Cu3 K1 Te2 in C2/m, No. 12 was studied in r2SCAN+rVV10, where its density equals 5.90 g/cm³, its energy above competing phases equals 25 meV/atom and its cohesive energy equals 3.44 eV/atom. Within r2SCANh, Cd8 Ge4 P15 Sb1 Sn4 in P1, No. 1 is found to have a volume of 24 Å³ per atom. Within r2SCAN+rVV10, a (10-14)-oriented surface of α-BiFeO3 is found to have a surface energy of 1.2 J/m². Ca7 Cr1 O48 Si8 Te8 in C2, No. 5 was studied in r2SCANh (remark: the magnetic order is undecided), where its largest atomic moment equals 3.36 μB and its magnetisation equals 0.06 T. Co15Ga16 in Fm-3m was studied in r2SCAN, where its net magnetic moment equals 0.0 μB per atom. Ge26 Pb1 Te27 in Fm-3m, No. 225 was studied in HSEsol, where its density equals 6.57 g/cm³ and its energy above competing phases equals 35 meV/atom. Ge4 Ti3 Zr2 in Pnma, No. 62 was studied in r2SCAN, where its volume equals 17 Å³ per atom. Within r2SCAN, Hf27 N54 Ta1 Zr26 in P-1, No. 2 is found to have a formation energy of -1.9 eV per atom. A (112)-oriented surface of As16 Be8 Sn7 Zr1 in I-4, No. 82 was studied in r2SCAN, where its surface energy equals 0.9 J/m². Within r2SCAN+rVV10, Bi2 Cu2 La1 in Cmcm, No. 63 (non-spin-polarized) is found to have a calculated band gap of 0.0 eV. Within r2SCAN, Cd1 Cs1 P1 in P6_3/mmc, No. 194 is found to have a density of 4.68 g/cm³, an energy above competing phases of 11 meV/atom and a cohesive energy of 2.18 eV/atom. Be1 O3 Zn2 in Imm2, No. 44 was studied in r2SCAN+rVV10, where its hole mass in the lightest direction equals 0.57 mₑ, its hole mass in the heaviest direction equals 17.19 mₑ, its distance from the holes' edge to the other spin's equals 0.00 eV and its holes' distance to the next band at their edge equals 0.20 eV. Within r2SCAN+U, Fe1 O56 P16 W7 in P-1, No. 2 is found to have a net magnetic moment of 0.1 μB per atom. Within r2SCAN, V in Pm-3n, No. 223 is found to have a shear modulus of 40 GPa and a Young's modulus of 112 GPa. When V (Im-3m) is measured, the shear modulus is 47.1 GPa and the Young's modulus is 130 GPa (293 K). Within r2SCAN, Ta3C in R-3m is found to have a formation energy of -0.4 eV per atom. Within r2SCAN+rVV10, the (110) surface of Be2GeSiN4 in I-4 is found to have a surface energy of 2.8 J/m². Mo1 Rh1 Si1 in Pnma, No. 62 was studied in r2SCAN, where its formation energy equals -0.6 eV per atom. A neutral O vacancy in Ag2CuPO4 in P1 was studied in r2SCAN, where its change of the net moment by a vacancy equals 0.00 μB. Within DD-r2SCANH, Na5 O10 P3 in C2/c, No. 15 is found to have an excess of the least direct gap over the band gap by DD-r2SCANH of 0.15 eV. A (0001)-oriented surface of Li5 Mg1 Pb3 in P3m1, No. 156 was studied in r2SCAN (remark: on the first side of (0001), N next to Li, H to Li and Pb), where its barrier to splitting gaseous NH3 in r2SCAN equals 0.92 eV, its barrier to splitting adsorbed NH3 in r2SCAN equals 1.62 eV, its transition-state energy for splitting NH3 in r2SCAN equals 0.924 eV and its energy of NH3's fragments side by side in r2SCAN equals 0.14 eV. Within DD-RSH-CAM with spin-orbit coupling, In2 O6 Sn1 Zn1 in Ibca, No. 73 is found to have a calculated excess of the least direct gap over the band gap by DD-RSH-CAM of 0.00 eV. Within r2SCAN, Cu3PS4 in Pmn21 is found to have a formation energy of -0.4 eV per atom. Mn1 Ni1 Zr1 in Amm2, No. 38 was studied in r2SCAN, where its elongation of the equilibrium shape equals 1.03, its flatness of the equilibrium shape equals 1.04, its mean surface energy of the equilibrium shape equals 2.02 J/m², its formation energy of a 5 nm particle equals -0.059 eV per atom and its sphericity of the equilibrium shape equals 0.97. Within r2SCAN, a (110)-oriented surface of zinc-blende MgTe (remark: on (110), nearest to Mg and Te) is found to have an energy of CH4's fragments side by side in r2SCAN of 2.07 eV. Au1 O48 Pb16 Zr15 in P1, No. 1 was studied in r2SCAN, where its calculated band gap equals 1.0 eV. C3 Ga2 Ti5 in R-3m, No. 166 was studied in r2SCAN, where its calculated band gap equals 0.0 eV. Within r2SCAN+U, Sc3VO6 in Ia-3 is found to have a volume of 12 Å³ per atom. Within a hydrogen-like model (on r2SCAN's band mass), In on Ge's site in Cd2Ge2AsP3 in C2 (remark: a hydrogen-like estimate) is found to have a defect's acceptor level, above the valence-band top of 0.02 eV and a defect's deepest level, from the nearer band edge of 0.02 eV. O56 P16 Ti1 Zr7 in P-1, No. 2 was studied in PBE0, where its calculated least direct gap equals 5.70 eV, its density equals 2.91 g/cm³ and its energy above competing phases equals 10 meV/atom. Within r2SCAN, Al1 Mn2 in I4/mmm, No. 139 is found to have a spin polarisation of the current, negative for the minority spin of 0.00 %, a lowest plasma frequency of any direction of 2.82 eV, a highest plasma frequency of any direction of 5.84 eV, a resistivity times mean free path of 11.4 10⁻¹⁶ Ω m², a resistivity times mean free path, along the best axis of 6.4 10⁻¹⁶ Ω m² and a resistivity times mean free path, along the worst axis of 18.7 10⁻¹⁶ Ω m². Within r2SCAN, a (010)-oriented surface of Ir1 O4 Ti1 in Cmmm, No. 65 is found to have an adsorption energy of whole H2 in r2SCAN of -0.17 eV. Within RPA on RPBE's orbitals, for r2SCAN's lowest face, Ga1 Ge1 Ni1 in F-43m, No. 216 is found to have a surface energy by the RPA of 1.37 J/m².